DFT results

Within PBEsol, Pb3 Se1 Sn2 Te4 in I4/mmm is found to have an E_form of -0.4 eV/atom.
Al2 Co3 Mn1 in P4/mmm was studied in PBEsol, where its E_form equals -0.4 eV/atom.
ordered HfTa2.5Nb0.5C4 in R3m was studied in PBEsol, where its E_form equals -0.8 eV/atom.
Ga1 In2 Se2 Te1 in Cm was studied in MACE-MPA-0+D3(BJ) (machine-learned potential), where its E_form equals -0.4 eV/atom.